We ran rev-vdW-DF2//r2SCAN+rVV10 on the reaction [C6H6N]* + HfCpCl3 → Cl* + [C6H6N]Hf(C5H5)Cl2 (HfCpCl3 = trichloro(cyclopentadienyl)hafnium) at a full inhibitor layer of aniline (bound by aniline + OH* → C6H6N* + H2O; 4.2 per nm²), less one molecule per cell, on amorphous HfO₂ surface with an OH density of 6.7 nm⁻² (slab cell with a surface area of 1.19 nm²) (remark: not checked against measurements; one patch of a glass that a learned potential made) and found that its reaction energy from the separated reactants to the separated products is 0.25 eV.

We ran transition-state theory on r2SCAN+rVV10 on the reaction HfCp2Me2 → Hf(C5H5)2Me* + Me* (HfCp2Me2 = bis(cyclopentadienyl)dimethylhafnium) at a full inhibitor layer of pyridine (bound by pyridine → C5H4N* + ½ H2; 4.7 per nm²), less one molecule per cell, on bare Cu(111) surface (supercell area 1.48 nm², p_gas = 10 Pa) (remark: not checked against measurements; from a constrained structure, not a true saddle; its electronic state is in doubt; the product can fall back, so it assumes a further step that takes 1 s; with estimated vibrations) and found that its log10 of the site-normalised net rate (s⁻¹) at 150 °C, parallel reactions not considered is -16.7, its log10 of the site-normalised net rate (s⁻¹) at 250 °C, parallel reactions not considered is -16.2 and its log10 of the site-normalised net rate (s⁻¹) at 350 °C, parallel reactions not considered is -15.9.

We ran transition-state theory on r2SCAN+rVV10 on the reaction HfCp(NMe2)3 → Hf(C5H5)(NMe2)2* + NMe2* (HfCp(NMe2)3 = (cyclopentadienyl)tris(dimethylamido)hafnium) at a full inhibitor layer of (dimethylamino)dimethyl(octyl)silane (bound by SiMe2(nOct)(NMe2) → SiC11H26N* + CH3*; 1.3 per nm²) on bare W(110) surface (supercell area 1.48 nm², p_gas = 10 Pa) (remark: not checked against measurements; an unconfirmed saddle; the inhibitors move aside, over an unknown barrier; with estimated vibrations) and found that its log10(A / s⁻¹) for the reaction from the adsorbed state at 250 °C is 8.2 and its lg(k/s⁻¹) for the reaction starting from the adsorbed state, 250 °C is -8.7.

We ran optB88-vdW//r2SCAN+rVV10 on the reaction [C2H6N]* + WCl5 → Cl* + [C2H6N]WCl4* at a full inhibitor layer of bis(dimethylamino)dimethylsilane (bound by SiMe2(NMe2)2 → SiC4H12N* + C2H6N*; 1.1 per nm²) on clean (100) surface of TiN (slab cell with a surface area of 1.78 nm²) (remark: not checked against measurements; other bonds change too) and found that its reaction energy from the separated reactants to the separated products is -1.32 eV.

When trihydrido(trimethylamine)aluminium adsorbed on a full inhibitor layer of (dimethylamino)trimethylsilane (bound by SiMe3(NMe2) → SiC5H14N* + ½ H2; 1.9 per nm²), less one molecule per cell, on bare Ru(0001) surface (slab cell with a surface area of 1.57 nm²) is calculated with transition-state theory on optB88-vdW//r2SCAN+rVV10 (remark: not checked against measurements; with estimated vibrations), the Arrhenius activation energy Ea,des for desorption of the intact molecule, T = 250 °C is 3.39 eV, the log10 of the rate coefficient for molecular desorption in s⁻¹ at 150 °C is -23.5, the log10 of the rate coefficient for molecular desorption in s⁻¹ at 250 °C is -15.8 and the log10 of the rate coefficient for molecular desorption in s⁻¹ at 350 °C is -10.5.

We ran rev-vdW-DF2//r2SCAN+rVV10 on the reaction C8H18O3P* + H2 → OctPO3H2 + H* at a full inhibitor layer of octylphosphonic acid (bound by OctPO3H2 + OH* → PC8H18O3* + H2O; 4.1 per nm²) on amorphous SiO₂ surface with an OH density of 4.1 nm⁻² (slab cell with a surface area of 1.45 nm²) (remark: r2SCAN+rVV10 missed its lab check on layers' densities and losses; one patch of a glass that a learned potential made; the reference surface relaxed to a lower form; the slab has a lower form) and found that its activation barrier relative to the adsorbed state is 1.47 eV, its energy of the transition state with respect to the separated reactants is 1.42 eV, its reaction energy before product desorption, relative to the separated reactants is 0.70 eV, its reaction energy from the separated reactants to the separated products is 1.96 eV and its energy required to desorb the gaseous product is 1.27 eV.